DFT results

When the neutral As self-interstitial (As_i) in Ag3AsO4 (silver(I) arsenate) [P-1, no. 2] (32 atoms per supercell) is calculated with r²SCAN, the displacement d_max of the most displaced host atom is 1.710 Å.

When a neutral interstitial C atom (C_i) in Ba2Pd6SiP [R-3m, no. 166] (30 atoms per supercell) is calculated with r²SCAN, the displacement d_max of the most displaced host atom is 0.428 Å.

When the neutral C self-interstitial (C_i) in HfTi3C2 [P6_3/mmc, no. 194] (48 atoms per supercell) is calculated with r²SCAN (remark: doubtful: the cells may differ in a second way, such as a distortion that only some of them made, so their differences needn't come from the stated change), the displacement d_max of the most displaced host atom is 1.633 Å.

When a neutral In interstitial in InB4PSb4 [I-4] (30-atom cell) is calculated with r²SCAN, the displacement d_max of the most displaced host atom is 1.069 Å.